Q: What does r2SCAN give for a (110)-oriented surface of CrW<sub>2</sub>TiN<sub>2</sub> (P4mm, #99) (film thickness 4.2 Å)?
A: The mean nearest-neighbour distance is 2.072 Å, the z<sub>max</sub> − z<sub>min</sub> of the slab's atomic positions is 2.339 Å and the min. internuclear distance is 1.985 Å.